When the antiperovskite Ti₃InN(100)/rhombohedral CaCN₂(011̄2) interface is calculated with r2SCAN+rVV10, the smallest cross-interface atomic separation is 2.04 Å and the dipole potential step across the interface is 0.690 eV. We ran r2SCAN+rVV10 on the cubic Co₂MnGa(111)/fcc Cu(111) interface, coincidence cell 2 and found that its interfacial work of separation is 3.53 J m-2, its smallest cross-interface atomic separation is 2.28 Å and its work function difference (Co₂MnGa minus Cu) is -0.872 eV. When a film of tetragonal Cu₂CdGeSe₄(001) on cubic GaAs(100) is calculated with r2SCAN+rVV10 with HSE06 band edges, the valence-band offset (Cu₂CdGeSe₄ minus GaAs) is -0.995 eV and the conduction-band offset (Cu₂CdGeSe₄ minus GaAs) is -1.47 eV. We ran r2SCAN+rVV10 on Im-3m Ta(110) on R-3c AlF3(01-12) and found that its smallest cross-interface atomic separation is 2.22 Å and its dipole potential step across the interface is -1.09 eV. When R3m MoS2(0001) on F-43m SiC(111)B is calculated with r2SCAN+rVV10, the interfacial work of separation is 0.723 J m-2, the smallest cross-interface atomic separation is 2.27 Å and the dipole potential step across the interface is -0.231 eV. We ran r2SCAN+rVV10 with HSE06 band edges on tetragonal TaP(001)/trigonal SiO₂(011̄1) (remark: this method failed a lab check: a barrier's change between two metals on one substrate) and found that its ΦBn is 2.40 eV and its ΦBp is 5.46 eV. When the cubic InSb(110)/tetragonal Si₃Ge(112) [diamond structure (110)] interface is calculated with r2SCAN+rVV10, the interfacial work of separation is 1.39 J m-2, the smallest cross-interface atomic separation is 2.56 Å and the dipole potential step across the interface is -0.631 eV. We ran r2SCAN+rVV10 with HSE06 band edges on F-43m Li2AgSb(110) on Fddd InOF(011) and found that its valence-band offset (Li₂AgSb minus InOF) is 3.84 eV and its conduction-band offset (Li₂AgSb minus InOF) is 1.36 eV. We ran r2SCAN+rVV10 on NaTaO₃(120) covered by Ni(111) and found that its interfacial spacing d is 1.32 Å. We ran r2SCAN+rVV10 with HSE06 band edges on tetragonal TaP(103)/fluorite CaF₂(111) (remark: this method failed a lab check: a barrier's change between two metals on one substrate) and found that its ΦBn is 3.48 eV and its ΦBp is 6.02 eV. When fcc Au(111)/orthorhombic SrH₂(100) is calculated with r2SCAN+rVV10 with HSE06 band edges (remark: this method failed a lab check: a barrier's change between two metals on one substrate), the ΦBn is 1.99 eV and the ΦBp is 2.22 eV. We ran r²SCAN on IrPt in contact with a-ZrO₂ (remark: a learned potential made the glass; this method failed a lab check: effective work function on HfO₂) and found that its eWF is 5.04 eV. We ran HSE06 with r2SCAN's spin-orbit shift on monolayer WSTe stacked on monolayer PtSTe and found that its calculated bandgap of PtSTe is 1.23 eV and its calculated bandgap of WSTe is 1.65 eV. When the orthorhombic IrSi(101)/cubic CaO(100) interface is calculated with r2SCAN+rVV10 (remark: this method failed a lab check: work of separation), the interfacial work of separation is 1.40 J m-2. When the cubic LuPd(111)/monoclinic CuAl(101̄) interface is calculated with r2SCAN+rVV10, the interfacial work of separation is 3.23 J m-2, the smallest cross-interface atomic separation is 2.42 Å and the work function difference (LuPd minus CuAl) is -0.605 eV. We ran r2SCAN+rVV10 on F-43m GaSb(110) on P42/mnm SnO2(110) and found that its interfacial work of separation is 1.03 J m-2, its smallest cross-interface atomic separation is 1.93 Å and its dipole potential step across the interface is -1.35 eV. We ran HSE06 with spin–orbit coupling on the interface of ZnO with CdₓZn₁₋ₓO (x = 0.125) grown on GaN(0001) and found that its conduction-band offset (Cd₀.₁₂₅Zn₀.₈₇₅O minus ZnO) is -0.318 eV, its calculated bandgap of ZnO is 2.46 eV and its calculated bandgap of Cd₀.₁₂₅Zn₀.₈₇₅O is 2.10 eV. When Ibam V6Si5(010) on Pnma Ca2Ge(001) is calculated with r2SCAN+rVV10 with HSE06 band edges (remark: this method failed a lab check: a barrier's change between two metals on one substrate), the ΦBn is 0.679 eV and the ΦBp is 0.0159 eV. We ran r2SCAN+rVV10 with HSE06 band edges on rhombohedral NiS(101̄1)/orthorhombic SrCO₃(100) (remark: this method failed a lab check: a barrier's change between two metals on one substrate) and found that its ΦBn is 3.57 eV and its ΦBp is 2.84 eV. When the anti-ThCr2Si2-type Gd₂BiO₂(101)/rhombohedral Ga₂O₃(011̄2) interface is calculated with r2SCAN+rVV10, the smallest cross-interface atomic separation is 1.89 Å and the dipole potential step across the interface is -2.54 eV. We ran r2SCAN+rVV10 on Fm-3m Cu(111) on I41/a BaAu2O4(110) and found that its smallest cross-interface atomic separation is 1.89 Å and its dipole potential step across the interface is 0.339 eV. We ran r²SCAN on Nb5Al (C2/m) and found that its total magnetic moment per atom is 0.00 Bohr magnetons per atom. When the tetragonal BaNb₇O₉(001)/hexagonal InN(112̄0) interface is calculated with r2SCAN+rVV10 (remark: this method failed a lab check: work of separation), the interfacial work of separation is 1.92 J m-2. We ran r2SCAN+rVV10 with HSE06 band edges on a film of orthorhombic SiS₂(010) on tetragonal ZrO₂(001) and found that its valence-band offset (SiS₂ minus ZrO₂) is 1.84 eV and its conduction-band offset (SiS₂ minus ZrO₂) is 0.0216 eV. We ran r2SCAN+rVV10 on P4/mmm NbIr(100) on C2/m Hf2Te(001) and found that its interfacial work of separation is 3.03 J m-2, its smallest cross-interface atomic separation is 2.60 Å and its work function difference (NbIr minus Hf₂Te) is 1.17 eV. We ran r2SCAN+rVV10 with HSE06 band edges on the Bi(0001)/1L PdS₂ junction (remark: this method failed a lab check: a barrier's change between two contacts, against spectra) and found that its ΦBn is 0.412 eV and its ΦBp is 1.83 eV. When In0.625Ga0.375As0.5P0.5/In0.4375Al0.5Ga0.0625As on InP(001) is calculated with HSE06 with spin–orbit coupling, the conduction-band offset (In₀.₄₃₇₅Al₀.₅Ga₀.₀₆₂₅As minus In₀.₆₂₅Ga₀.₃₇₅As₀.₅P₀.₅) is 0.314 eV, the valence-band offset (In₀.₆₂₅Ga₀.₃₇₅As₀.₅P₀.₅ minus In₀.₄₃₇₅Al₀.₅Ga₀.₀₆₂₅As) is 0.101 eV, the calculated bandgap of In₀.₆₂₅Ga₀.₃₇₅As₀.₅P₀.₅ is 0.980 eV and the calculated bandgap of In₀.₄₃₇₅Al₀.₅Ga₀.₀₆₂₅As is 1.40 eV. We ran r²SCAN on NiY₄Ge₈ (Pmm2, orthorhombic) and found that its E_form is -0.69 eV atom⁻¹. We ran r2SCAN+rVV10 with HSE06 band edges on a film of chalcopyrite MgGeAs₂(110) on cubic SrS(100), coincidence cell 2 and found that its valence-band offset (MgGeAs₂ minus SrS) is 1.32 eV and its conduction-band offset (MgGeAs₂ minus SrS) is -0.580 eV. We ran r2SCAN+rVV10 on the trigonal CaCd₂P₂(0001)/cubic CdS(111)A interface and found that its interfacial work of separation is 0.995 J m-2, its smallest cross-interface atomic separation is 2.67 Å and its dipole potential step across the interface is -0.327 eV. We ran r2SCAN+rVV10 with HSE06 band edges on P42/mnm MgF2(100) on P4/nmm PrSF(001) (remark: 4f levels left out) and found that its valence-band offset (MgF₂ minus PrSF) is -4.73 eV and its conduction-band offset (MgF₂ minus PrSF) is 2.82 eV. We ran r2SCAN+rVV10 with HSE06 band edges on Pnnm CaCl2(110) on Pm-3m BaSnO3(110), fit 3 and found that its valence-band offset (CaCl₂ minus BaSnO₃) is -0.0497 eV and its conduction-band offset (CaCl₂ minus BaSnO₃) is 4.41 eV.